AuCu [I4_1/amd, tetragonal] by HSEsol+SOC -> computed band gap 0.00 eV
Y3CuGa2Al3(10-10) [P-62m, hexagonal], 6.0 Å thick film by r2SCAN+rVV10 -> density of states within about 0.2 eV of the Fermi level 0.768 states/eV per atom
In3Ga3STe5, neutral Ga vacancy (next to 1 In and 3 Te) in a sheet, 60-atom cell by sX-LDA -> computed widest gap near the Fermi level 0.637 eV, net spin moment of the cell 1 μB, largest spin moment on one atom 0.337 μB
Pb2FeBiO6(0 1 0) [C2/m, monoclinic], 5.7 Å thick film by HSE06 (remark: not the ground state) -> largest spin moment on one atom 2.408 μB
Nb4SbSe8 [F-43m, cubic] by r2SCAN+D3(BJ) -> density of states within about 0.4 eV of the Fermi level 0.638 states/eV per atom
ordered LuSe0.75S0.25 [Pm-3m, cubic] by r2SCAN -> lattice constant a 5.548 Å
ZnGa4Al5 [P-1, triclinic], substitutional Si on the Ga site (Si_Ga) (site 2 of 2), substituted fraction x = 1/20 by LDA (remark: doubtful: it includes the strain energy of another functional's geometry) -> substitution energy 0.45 eV
Pd4As(0 0 1) [P-42_1c, tetragonal], 5.7 Å thick film by r2SCAN+SOC (remark: doubtful: it includes the strain energy of another functional's geometry) -> surface energy 1.51 J/m²
Y4N2Br3Cl3 [Cm] by SevenNet-l3i5+D3(BJ) (machine-learned potential) -> bulk modulus 27 GPa
Ti3Ni4Si4 [C2/m, monoclinic], substitutional Mn on the Ti site (Mn_Ti) (6-fold site), substituted fraction x = 1/9 by r2SCAN (remark: doubtful: the moment doesn't fit the electron count, so bands are partly filled on this k-mesh) -> net spin moment of the cell 3.352 μB, largest spin moment on one atom 3.710 μB
Cu2HgSiS3Se [Cm], (010) surface, 7.8 Å film by PBEsol -> electron affinity 4.42 eV
CaInB2O6 [R-3, rhombohedral], substitutional Si on the B site (Si_B), substituted fraction x = 1/8 by HSE06 (remark: doubtful: the cell isn't fully relaxed) -> substitution energy -2.29 eV
CdI2-type silicon(IV) sulfide, free-standing 2D crystal, 2-layer by HSE06+D3 -> computed band gap 2.28 eV
Hf3GaN2 [P6_3/mmc, hexagonal], neutral B in an interstitial position (B_i), 48-atom supercell, elemental reference states by LDA (remark: doubtful: it includes the strain energy of another functional's geometry) -> formation energy 0.24 eV
Sr4PbSe5(1 0 0) [I4/m, tetragonal], 9.8 Å thick film by r2SCAN -> surface energy 0.51 J/m²
ordered In1.5Ga1.5Se4 [R-3m, rhombohedral], substitutional Cl on the Se site (Cl_Se) (next to 2 Ga and 2 In), substituted fraction x = 1/16 by PBEsol -> density of states within about 0.4 eV of the Fermi level 0.308 states/eV per atom
ScMo5 [C2/m], (100) surface, 19.1 Å film by PBEsol -> density of states within about 0.2 eV of the Fermi level 0.869 states/eV per atom
lithia(0 0 1) [P4_2/mnm, tetragonal], 9.2 Å thick film by HSE06 -> surface energy 1.23 J/m²
HgZn2Se2Te [P3m1] by PBEsol -> volume 26.2 Å³ per atom
LaY5C3Se3 [Cm, monoclinic] by LDA -> computed band gap 0.00 eV
Sr2La4Sn3O2(1 0 1) [I4/mmm, tetragonal], 4.8 Å thick film by HISS+SOC (remark: doubtful: the gap is so narrow that the bands may be crossed or inverted) -> computed smallest direct gap 0.127 eV
La2Rh3Ge [R-3m], As substituting for Ge, 1 in 4 by optB88-vdW -> density of states within about 0.4 eV of the Fermi level 0.544 states/eV per atom
ZrIrIn5 [P4/mmm], neutral Zr-on-In antisite (12-fold site), 28-atom cell, from the pure elements by PET-OMAD-S (machine-learned potential) -> formation energy -0.29 eV
TiMo3Se4Te4 [P3m1], neutral Mo vacancy (site 2 of 3), 36-atom cell by LDA -> largest spin moment on one atom 0.000 μB
ordered Sn0.5Ge0.5O [P4/nmm, tetragonal], substitutional Al on the Sn site (Al_Sn), substituted fraction x = 1/8 by DD-RSH-CAM -> computed widest gap near the Fermi level 0.575 eV, computed gap between filled and empty levels 0.519 eV, net spin moment of the cell 1 μB, largest spin moment on one atom 0.081 μB
AgHg2GaSe2S2 [Fmm2, orthorhombic] by PET-OMat-S (machine-learned potential) -> bulk modulus 49 GPa
Ta2Al(0 0 1) [I4_1/amd, tetragonal], 6.5 Å thick film by v2-sregTM -> density of states within about 0.2 eV of the Fermi level 0.765 states/eV per atom
BaAu3Ge [C2/m, monoclinic], substitutional Sb on the Ge site (Sb_Ge), substituted fraction x = 1/6 by HSE06 -> density of states within about 0.4 eV of the Fermi level 0.359 states/eV per atom
Ti4Ta2C5(1 1 0) [C2/m, monoclinic], 8.8 Å thick film by r2SCAN -> density of states within about 0.2 eV of the Fermi level 0.495 states/eV per atom
Ti2TaC2N [P-3m1, trigonal], neutral Ta vacancy (V_Ta), 24-atom supercell, elemental reference states by LDA (remark: doubtful: it includes the strain energy of another functional's geometry) -> formation energy 6.70 eV
Ni4Cu [C2/m, monoclinic] by PBEsol (remark: doubtful: it relaxed to a cell whose proportions differ from the given one's by over 8%) -> computed band gap 0.00 eV
Sc4Ag2ZnGa [R-3m, rhombohedral] by LDA -> density of states within about 0.2 eV of the Fermi level 0.970 states/eV per atom